Calculated properties

Compound & Symmetry & Theory & Polycrystalline shear wave velocity [km/s] & Debye temperature derived from elastic moduli [K] \\
\hline
tetragonal AlAs$_{2}$Ga$_{2}$P & I$\bar{4}$m2 & GGA-PBEsol & 3.186 & 376.7 \\
monoclinic intermetallic Ni$_{3}$PdAg & C2/c & SevenNet-l3i5 (machine-learned potential) & 2.282 & 322.5 \\